| Crystal | System | Theory | Remark | ⁷¹Ga quadrupole coupling C_Q (eQV_zz/h) [MHz] | Electric field gradient asymmetry parameter |
|---|---|---|---|---|---|
| amorphous InGaZnO$_{4}$ generated with a cooling rate of 3 K/ps | Ga atom (bonded to 4 O; 3.10 Å from the defect) at an O vacancy holding one H (charge +1; as H on metal; the missing O was bonded to 1 In, 1 Ga and 2 Zn; nearest metals Zn at 1.8 Å, In at 2.2 Å, Zn at 2.3 Å, Zn at 3.0 Å and Ga at 3.1 Å) | DFT-r2SCAN | such values missed their lab check; a learned potential made the glass | -21.0 | 0.66 |